Simulation summary

Ba3LaSi4 (Pmm2) | DFT-r2SCAN (remark: the magnetic order is undecided) | net magnetization 0.08 μB/atom